formula	symmetry	case	functional	remark	result
ordered Sr₀.₂Ca₀.₈Ag	P4/mmm, tetragonal	-	PET-OMat-S (machine-learned potential)	-	shear modulus (VRH average) 13.37 GPa; isotropic Young's modulus in the Voigt–Reuss–Hill (VRH) scheme 35.54 GPa; C11 47.85 GPa; C12 28.05 GPa; C13 27.91 GPa; C33 47.97 GPa
ZrPt₅Ag₂	I4/mmm, tetragonal	lattice parameters set to ZrPt₅Cu₂ values	SevenNet-l3i5 (machine-learned potential)	-	shear modulus (VRH average) 85.34 GPa; isotropic Young's modulus in the Voigt–Reuss–Hill (VRH) scheme 233.1 GPa; C11 398.1 GPa; C12 247.9 GPa; C13 255.5 GPa; C33 313.5 GPa
Ga2Al2BSb5	R3m	-	PET-OMAD-S (machine-learned potential)	-	shear modulus (VRH average) 29.06 GPa; isotropic Young's modulus in the Voigt–Reuss–Hill (VRH) scheme 74.10 GPa; C11 94.69 GPa; C12 33.30 GPa; C13 31.53 GPa; C33 113.3 GPa
MgCuGaTe₃	Cm, monoclinic	lattice parameters set to MgCuInTe₃ values	DFT-r2SCAN	-	shear modulus (VRH average) 19.85 GPa; isotropic Young's modulus in the Voigt–Reuss–Hill (VRH) scheme 49.85 GPa; Poisson's ratio (Voigt–Reuss–Hill average) 0.256; polycrystalline longitudinal sound velocity 3.569 km/s; polycrystalline transverse sound velocity 2.045 km/s
COSe	R3m	on the lattice of COS	vdW-DF2	-	shear modulus (VRH average) 7.04 GPa; isotropic Young's modulus in the Voigt–Reuss–Hill (VRH) scheme 18.45 GPa; C11 21.26 GPa; C12 10.43 GPa; C13 5.87 GPa
ordered Cd₀.₂Zn₀.₈S₀.₂Se₀.₈	I4̄m2, tetragonal	-	PET-OMat-S (machine-learned potential)	-	shear modulus (VRH average) 24.76 GPa; isotropic Young's modulus in the Voigt–Reuss–Hill (VRH) scheme 64.59 GPa; C11 93.74 GPa; C12 25.55 GPa; C13 44.86 GPa; C33 77.31 GPa
Fe₅Pt₄Pd	Pmmm, orthorhombic	-	EAM (force field)	-	shear modulus (VRH average) 58.03 GPa; isotropic Young's modulus in the Voigt–Reuss–Hill (VRH) scheme 158.9 GPa; Poisson's ratio (Voigt–Reuss–Hill average) 0.369; polycrystalline longitudinal sound velocity 4.316 km/s; polycrystalline transverse sound velocity 1.967 km/s; elastic-constant Debye temperature TD 281.4 K
TaRuCo	P6₃/mmc, hexagonal	-	PET-OMat-S (machine-learned potential)	-	shear modulus (VRH average) 95.49 GPa; isotropic Young's modulus in the Voigt–Reuss–Hill (VRH) scheme 253.2 GPa; C11 397.1 GPa; C12 193.8 GPa; C13 148.3 GPa; C33 407.3 GPa
Rh7Al	Fm-3m	-	PET-MAD-S 1.6 (machine-learned potential)	-	shear modulus (VRH average) 134.1 GPa; isotropic Young's modulus in the Voigt–Reuss–Hill (VRH) scheme 338.4 GPa; C11 365.1 GPa; C12 173.0 GPa; C44 167.6 GPa; Poisson's ratio (Voigt–Reuss–Hill average) 0.262
Au₆Si	P4/mmm, tetragonal	-	PET-OMat-S (machine-learned potential)	-	shear modulus (VRH average) 18.66 GPa; isotropic Young's modulus in the Voigt–Reuss–Hill (VRH) scheme 53.31 GPa; C11 140.3 GPa; C12 116.2 GPa; C13 113.3 GPa; C33 151.1 GPa
Nb2MnCu9	P4/mmm	-	PET-OMat-S (machine-learned potential)	not the ground state	shear modulus (VRH average) 21.21 GPa; isotropic Young's modulus in the Voigt–Reuss–Hill (VRH) scheme 60.56 GPa; C11 143.7 GPa; C12 136.5 GPa; C13 134.3 GPa; C33 157.6 GPa
CoPt₃	P4/nmm, tetragonal	-	PET-OMat-S (machine-learned potential)	-	shear modulus (VRH average) 65.02 GPa; isotropic Young's modulus in the Voigt–Reuss–Hill (VRH) scheme 177.7 GPa; C11 363.2 GPa; C12 127.2 GPa; C13 186.6 GPa; C33 268.8 GPa
Ba₂CdSeO₆	Fm3̄m, cubic	-	DFT-PBEsol	-	shear modulus (VRH average) 62.78 GPa; isotropic Young's modulus in the Voigt–Reuss–Hill (VRH) scheme 161.8 GPa; C11 215.1 GPa; C12 83.92 GPa; C44 60.97 GPa; Poisson's ratio (Voigt–Reuss–Hill average) 0.289
TiCu2Ga	Fm-3m	-	PET-OMat-S (machine-learned potential)	-	shear modulus (VRH average) 42.70 GPa; isotropic Young's modulus in the Voigt–Reuss–Hill (VRH) scheme 115.6 GPa; C11 150.9 GPa; C12 121.6 GPa; C44 84.12 GPa; Poisson's ratio (Voigt–Reuss–Hill average) 0.353
Sc2InTe	R3m	-	PET-OMAD-S (machine-learned potential)	-	shear modulus (VRH average) 30.34 GPa; isotropic Young's modulus in the Voigt–Reuss–Hill (VRH) scheme 78.57 GPa; C11 89.13 GPa; C12 42.23 GPa; C13 50.36 GPa; C33 118.7 GPa
Cs₂SbF₆	Fm3̄m, cubic	-	SevenNet-0 (machine-learned potential)	-	shear modulus (VRH average) 4.60 GPa; isotropic Young's modulus in the Voigt–Reuss–Hill (VRH) scheme 12.23 GPa; C11 17.81 GPa; C12 8.94 GPa; C44 4.72 GPa; Poisson's ratio (Voigt–Reuss–Hill average) 0.329